- AuLuO2 (P63/mmc, hexagonal): DD-r2SCANH+SOC calculated minimum direct band gap 3.750 eV
- AlPO4 (Cmmm): HSE06 calculated minimum direct band gap 5.470 eV
- Be7CdS5Se3 (P3m1, trigonal), +1.5% equibiaxial strain in (0001): LDA calculated minimum direct band gap 2.039 eV
- Ag4F5Li (I4/m, tetragonal): PBEsol calculated minimum direct band gap 0.319 eV
- ordered Mg0.125Hg0.25Zn0.625Se (P3m1, trigonal), in the MgHg2Zn5S8 lattice: rVV10 calculated minimum direct band gap 0.296 eV
- C3N6Y2 (C2/m, monoclinic), -1.2% equibiaxial strain in (001): PBEsol calculated minimum direct band gap 2.520 eV
- Ga6InP7 (R3m, rhombohedral): AK13 calculated minimum direct band gap 2.061 eV
- Lu2MgO4 (Fd-3m, cubic): AM05 calculated minimum direct band gap 3.562 eV
- orthorhombic silicon disulfide: DSH calculated minimum direct band gap 5.173 eV
- AsB2P (Pmc21, orthorhombic), -1.2% equibiaxial strain in (001): r2SCAN calculated minimum direct band gap 1.318 eV
- ordered Cd0.25Hg0.75O (Pm, monoclinic), -1% equibiaxial strain in (010): HSE06+D3(BJ) calculated minimum direct band gap 2.262 eV, strain energy per atom 1.662 meV per atom, half-trace of the in-plane stress tensor (compression negative) -1.803 GPa
- B2Ba3O12Ti3 (P-62m, hexagonal): HISS calculated minimum direct band gap 4.970 eV
- Ag2SiTe4Zn (I-4, tetragonal): evGW0@r2SCAN calculated minimum direct band gap 1.615 eV
- OSe3Te (P1, triclinic), +2% biaxial strain parallel to (010), zero out-of-plane strain: HSE06 calculated minimum direct band gap 2.332 eV
- TlNO3 (R3m), on the lattice of KNO3: PBEsol calculated minimum direct band gap 2.990 eV
- RbBa2TaO5 (Immm), +1.6% biaxial strain in the (010) plane: GW (G0W0 from HSE06) calculated minimum direct band gap 4.957 eV
- AlBN2 (P-4m2, tetragonal), +1% equibiaxial strain in (001): DD-r2SCANH calculated minimum direct band gap 5.164 eV
- BrTeY (Pmmn, orthorhombic), +2% biaxial strain parallel to (001), zero out-of-plane strain: evGW0@PBEsol calculated minimum direct band gap 2.896 eV
- CdHg2S3 (Imm2, orthorhombic), in the MgHg2S3 lattice: HSE06 calculated minimum direct band gap 0.992 eV
- Cl2Li5N (Immm, orthorhombic), in the Li5NBr2 lattice: HSE06 calculated minimum direct band gap 3.380 eV
- AlBiO3 (P4mm, tetragonal), external pressure of 20 GPa: HSE06 calculated minimum direct band gap 3.417 eV
- F6InLa (Fm-3m, cubic), +2% biaxial strain parallel to (001), zero out-of-plane strain: HSE06 calculated minimum direct band gap 8.025 eV, strain energy per atom 10.25 meV per atom, half-trace of the in-plane stress tensor (compression negative) 3.630 GPa
- AgCuGeS3SeSr (P1, triclinic), external pressure of 4 GPa: r2SCAN calculated minimum direct band gap 1.002 eV
- As2CaGa2O7 (R32, rhombohedral): LDA calculated minimum direct band gap 3.944 eV